Calculated properties

r²SCAN predicts that Ag₇Cd₄AuSi₄S₁₆ (I4̄) has a net moment of 0.00 μB/atom.